Calculated properties

crystal  case  theory  remark  result
pristine TiN(100)  reaction MoO2Cl2 → MoO2Cl* + Cl* at a full inhibitor layer of hexafluoroacetylacetone (enol) (bound by Hhfac → C5HO2F6* + ½ H2; 2.8 per nm²), surface cell area 1.78 nm², p = 10 Pa  transition-state theory on optB88-vdW//r²SCAN+rVV10  not checked against measurements; an unconfirmed saddle; its electronic state is in doubt; the product can fall back, so it assumes a further step that takes 1 s; with estimated vibrations  log10 of the net rate per site in s⁻¹ at 250 °C, ignoring competing reactions -18.2; log10 of the net rate per site in s⁻¹ at 400 °C, ignoring competing reactions -17.3; log10 of the net rate per site in s⁻¹ at 550 °C, ignoring competing reactions -16.7
a-HfO<sub>2</sub> (6.7 OH/nm²)  reaction HexSH → C6H13S* + H* (by S-H scission; HexSH = hexanethiol), surface cell area 1.19 nm², p = 10 Pa  transition-state theory on ωB97M-V//r²SCAN+rVV10  r2SCAN+rVV10 missed its lab check on sticking probabilities; one patch of a glass that a learned potential made; other bonds change too; the product can fall back, so it assumes a further step that takes 1 s; with estimated vibrations  log10 of the net rate per site in s⁻¹ at 150 °C, ignoring competing reactions -5.1; log10 of the net rate per site in s⁻¹ at 250 °C, ignoring competing reactions -6.2; log10 of the net rate per site in s⁻¹ at 350 °C, ignoring competing reactions -7.5; log10 of the net rate per site in s⁻¹ at 450 °C, ignoring competing reactions -8.5